DFT results

NiTi7Si8 [No. 8], (001)-plane biaxial strain: -1.5%; DFT-PBE; volume 14.6 Å³/atom
Bi2Cu3Ag3 [No. 25]; vdW-DF-cx; volume 18.1 Å³/atom
HfCdRb2Se4 [No. 187], (0001)-plane biaxial strain: -0.75%; DFT-PBE; volume 35.7 Å³/atom
Ga2BC2 [No. 139]; PET-MAD-S 1.6 (machine-learned potential); volume 10.8 Å³/atom
HgInNaSr [No. 129]; DFT-PBE; volume 30.2 Å³/atom
Co6WMo [No. 187]; DFT-PBE; volume 11.6 Å³/atom
molybdenum monocarbide (MoC) [No. 186]; DFT-PBEsol; volume 11.7 Å³/atom
RuPd2Ni3Si3 [Amm2], -1.5% biaxial strain in the (001) plane; revPBE; volume 12.7 Å³/atom